DFT results

* Hf1 N4 V1 Zr2 [Pmm2], spins ferromagnetic: DFT (PBE) density of states N(E) averaged over approximately E_F ± 0.4 eV 0.434 states/eV per atom, spin polarization near E_F 20.48 %, maximum spin magnetic moment on a single atom 1.432 μ_B
* C1 N5 Ti6 [C2/m], +2.25% biaxial strain in the (100) plane: DFT (r2SCAN) density of states N(E) averaged over approximately E_F ± 0.4 eV 0.362 states/eV per atom, energy relative to the unstrained structure 17.11 meV per atom, average in-plane stress (tensile positive) 12.58 GPa
* Al8 Mo1 Ti3 [Imm2]: DFT (PBE) density of states N(E) averaged over approximately E_F ± 0.4 eV 0.552 states/eV per atom
* Ge3 Ni1 Pt7 Si5 [Pm], +2.4% biaxial strain in the (001) plane, other dimensions held: DFT (PBE) density of states N(E) averaged over approximately E_F ± 0.4 eV 0.290 states/eV per atom
* Mo1 N2 Zr1 [C2/m], -0.8% biaxial strain in the (001) plane: DFT-LDA (remark: doubtful: the average over energy may be far from the value at the Fermi level itself, and can even change the other way) density of states N(E) averaged over approximately E_F ± 0.4 eV 0.395 states/eV per atom
* W3Mo2Si10 [C2/m], +3% uniaxial strain along [010]: DFT (PBE) density of states N(E) averaged over approximately E_F ± 0.4 eV 0.133 states/eV per atom
* VSnS3Se [P21/m], +1.5% uniaxial strain along [001]: PBE+D3(BJ) density of states N(E) averaged over approximately E_F ± 0.4 eV 0.570 states/eV per atom, spin polarization near E_F 47.46 %, maximum spin magnetic moment on a single atom 0.825 μ_B, energy relative to the unstrained structure 0.373 meV per atom, uniaxial stress (+ tensile, − compressive) 0.351 GPa
* Ge2 Pb1 Si1 [P-4m2], P222 order: DFT-LDA (remark: doubtful) density of states N(E) averaged over approximately E_F ± 0.4 eV 0.155 states/eV per atom
* Cr1 N1 [I4/mmm], +1.2% biaxial strain in the (001) plane: DFT (r2SCAN) (remark: doubtful) density of states N(E) averaged over approximately E_F ± 0.4 eV 0.144 states/eV per atom
* C7 Si5 [Cm]: AM05 density of states N(E) averaged over approximately E_F ± 0.4 eV 0.087 states/eV per atom
* Te [Pbam], at 4 GPa: AM05 (remark: doubtful: differences from other cells or methods may come from unequal k-meshes, smearings or other settings) density of states N(E) averaged over approximately E_F ± 0.4 eV 0.550 states/eV per atom, H − H(Pm-3m) 3.44 meV per atom
* A-site-ordered perovskite CaCu3V4O12: WC density of states N(E) averaged over approximately E_F ± 0.4 eV 0.363 states/eV per atom, maximum spin magnetic moment on a single atom 0.053 μ_B
* Zr2S2SeTe [Pm], on the lattice of Mo2S2SeTe: vdW-DF density of states N(E) averaged over approximately E_F ± 0.4 eV 0.622 states/eV per atom
* PdS2 [Pbca]: DFT (r2SCAN) density of states N(E) averaged over approximately E_F ± 0.4 eV 0.164 states/eV per atom
* C6 Hf1 Nb1 Ta4 [P3m1], -1.2% uniaxial strain along [11-20]: DFT (PBEsol) density of states N(E) averaged over approximately E_F ± 0.4 eV 0.299 states/eV per atom, energy relative to the unstrained structure 2.646 meV per atom, uniaxial stress (+ tensile, − compressive) -6.230 GPa
* WMo2ReS8 [Pmm2], +1% uniaxial strain along [100]: r2SCAN+D3(BJ) density of states N(E) averaged over approximately E_F ± 0.4 eV 0.236 states/eV per atom, energy relative to the unstrained structure 0.872 meV per atom, uniaxial stress (+ tensile, − compressive) 1.450 GPa
* Ag6 As1 O8 P1 [P23]: DFT (PBEsol) density of states N(E) averaged over approximately E_F ± 0.4 eV 0.079 states/eV per atom
* Mn1 O4 V1 [Pmn21]: DFT (PBE) density of states N(E) averaged over approximately E_F ± 0.4 eV 0.335 states/eV per atom, spin polarization near E_F 75.26 %, maximum spin magnetic moment on a single atom 2.471 μ_B
* Ir1 Ni3 Si8 [Cmmm]: DFT (PBEsol) density of states N(E) averaged over approximately E_F ± 0.4 eV 0.244 states/eV per atom
* Ga3 N2 P1 [P63mc], at 1.5 GPa: DFT (PBEsol) density of states N(E) averaged over approximately E_F ± 0.4 eV 0.067 states/eV per atom
* Nb1 Si4 Ti1 [C2/m], +0.75% biaxial strain in the (001) plane: rSCAN density of states N(E) averaged over approximately E_F ± 0.4 eV 0.383 states/eV per atom
* Hf3 N6 Ta1 Ti2 [C2/m], -4.5% biaxial strain in the (001) plane: revTPSS density of states N(E) averaged over approximately E_F ± 0.4 eV 0.360 states/eV per atom
* Ge3 Mo2 Si5 W2 [Pm], +3% uniaxial strain along [010]: DFT-LDA (remark: doubtful: the average over energy may be far from the value at the Fermi level itself, and can even change the other way) density of states N(E) averaged over approximately E_F ± 0.4 eV 0.171 states/eV per atom
* LiFeS2 [C2/m]: DFT (PBEsol) (remark: not the ground state; doubtful) density of states N(E) averaged over approximately E_F ± 0.4 eV 0.736 states/eV per atom